DFT results

Calculations on CaMgPt4 (space group F-43m) with PBEsol yield a density of 13.25 g/cm³, a mean distance to the nearest neighbour of 2.803 Å, a lattice constant a of 7.509 Å and a mean distance from the Pt site to its 6 nearest neighbours of 2.655 Å.
With SOGGA, we obtain for CdS (space group R3m) a shear modulus (Hill average) of 16.82 GPa, a Young's modulus (Hill average) of 46.34 GPa, an elastic constant C11 of 87.45 GPa, an elastic constant C12 of 54.54 GPa and an elastic constant C13 of 46.92 GPa. As measured, CdS (P63mc) has a shear modulus of 15 GPa. As measured, CdS (hexagonal, P63mc) has a Young's modulus of 42 GPa (293 K, polycrystal average from single-crystal data).
Calculations on Au4Ag2Cd3 (space group C2/m) (-2.4% biaxial strain in the (010) plane) with HSE12s (remark: doubtful: the k-mesh, or the interpolation on it, may be too coarse) yield an energy relative to the unstrained cell of 10.73 meV/atom and a mean in-plane stress, positive in tension of -2.623 GPa.
With PBEsol, we obtain for intermetallic Nb11Mo (space group Cmmm) a bulk modulus of 189 GPa.